At the SevenNet-l3i5 (machine-learned potential) level, rhombohedral Sr2AsCl (R-3m, no. 166) (+2% equibiaxial strain in (0001)) shows a volume per atom of 32.6 Å³/atom.
At the PET-OMat-S (machine-learned potential) level, tetragonal Cs5AuI4 (I4/mmm, no. 139) (remark: without LO-TO splitting) shows a highest-frequency Γ mode without LO–TO splitting of 68 cm⁻¹.